Computed values

FeAlSi2 (Cmcm) was studied in r2SCAN-L (remark: doubtful: it includes the strain energy of another functional's geometry), where its E_form equals -0.17 eV/atom.